Calculated properties

Task: estimate the r²SCAN result for SnO2 (P42/mnm) with As on 6.25% of the Sn sites (1.7×10²¹ cm⁻³) (periodic array of neutral dopants, at the undoped r2SCAN lattice, no spin-orbit coupling) (remark: not checked against measurements; the mass is rough, as the band is strongly mixed).
Answer: ratio of doped to pristine band group velocity at the Fermi level, with supercell folding corrected for 0.96